DFT results

Q: What does r2SCAN on HSE06 geometries give for an interstitial Cu atom adjacent to a Zr atom occupying a Hf lattice site in monoclinic HfO2 (charge +2, spin 1/2, about C1 symmetry, nucleus: Zr with 7 O at 2.04 to 2.26 Å, part of the defect, 3.8 Å from the atom with the most spin) (remark: hardly checked against measurements for such a metal; the isotropic part is numerically unsure by about 3 MHz; the isotropic part lacks core polarization; in a test radical the isotropic part was over 25% off the all-electron value)?
A: The isotropic component of the ⁹¹Zr hyperfine tensor is -1.39 MHz.

Task: estimate the r2SCAN on r2SCAN+rVV10 geometries result for an F atom (bonded to Si of the surface; F-surface Si 1.61 Å) of reacted F2 (split into 2 × F (on Si)) on Si0.5Ge0.5(100)-(2×1):Cl with one Cl per dimer atom (surface concentration Γ = 0.82 nm⁻²) (remark: one random arrangement of the alloy; other products may be lower).
Answer: initial-state Bader charge of F (no core hole) -0.86 e, Bader charge on F in the core-hole state, including the charge of the hole -0.07 e and extra electrons in the adsorbate's Bader volumes with the core hole relative to the ground state (overestimate of charge transfer) 0.22

Q: What does hybrid DFT (HSE06) give for Tc on Zn's site in wurtzite ZnO (space group P63mc) (charge +1, spin 2, about Cs symmetry, nucleus: O with 3 Zn at 2.02 to 2.04 Å and 1 Tc at 2.05 Å, 2.05 Å from the atom with the most spin)?
A: The ¹⁷O Fermi contact term is -0.52 MHz, the ¹⁷O dipolar hyperfine coupling T (A∥ = a_iso + 2T) is 2.16 MHz, the C_Q(¹⁷O) is -1.43 MHz, the EFG asymmetry parameter η is 0.20, the Voronoi spin population of the atom is 0.101 electrons and the p-orbital spin population in the atom's PAW sphere is 0.041 electrons.

Task: estimate the DFT (PBEsol) result for the band of the antisymmetric Si-O stretch of O bonded to two Si (one mode per cell) at the reacting site before the step O-SiMe3* + InMe3 → O-InMe2* + SiMe4 (earlier: SiMe3(NMe2) binds at O-H and loses NMe2 as HNMe2) on α-cristobalite SiO2(101) with 4.9 single silanols per nm² (1.6 nm² cell).
Answer: mean length of the bonds involved in the stretch 1.637 Å